Ta(i) in rutile germanium dioxide was studied in HSE06 (remark: this charge state isn't settled), where its distance between Ta and its nearest neighbor O in the +5 charge state equals 1.83 angstrom, its distance between Ta and its nearest neighbor O in the +3 charge state equals 1.87 angstrom and its distance between Ta and its nearest neighbor O in the +1 charge state equals 1.88 angstrom.
Interstitial Ta in anatase TiO2 (I41/amd) was studied in r2SCAN, where its distance between Ta and its nearest neighbor O in the +5 charge state equals 1.86 angstrom and its distance between Ta and its nearest neighbor O in the +3 charge state equals 2.00 angstrom.
Ta(i) in HfZrO4 (HZO) (#65) was studied in HSE06, where its distance between Ta and its nearest neighbor O in the +5 charge state equals 1.92 angstrom, its distance between Ta and its nearest neighbor O in the +4 charge state equals 1.97 angstrom, its distance between Ta and its nearest neighbor O in the +3 charge state equals 2.01 angstrom, its distance between Ta and its nearest neighbor O in the +1 charge state equals 2.16 angstrom, its distance between Ta and its nearest neighbor O in the 0 charge state equals 2.17 angstrom and its distance between Ta and its nearest neighbor O in the -1 charge state equals 2.17 angstrom.